DFT results

[LAK with a full core hole on r²SCAN geometries] amorphous InGaZnO4 of low density (5.53 g/cm³), O atom (neighbours Ga at 1.90 Å (which has 4 O), Zn at 2.03 Å (4 O), Zn at 2.05 Å (4 O), Zn at 2.08 Å (4 O)), defect-free, quenched sample 3, 1 eV broadening, energy scale calibrated to ZnO's measured peak (remark: such values missed their lab check; a learned potential made the glass): onset of the O K-edge absorption (where the cross-section reaches 0.25 Mb) = 532.23 eV, centroid of the O K-edge absorption (over 528 to 548 eV) = 538.54 eV, peak energy of the O K-edge absorption (1st of 2 peaks) = 533.6 eV, peak energy of the O K-edge absorption (2nd of 2 peaks) = 539.5 eV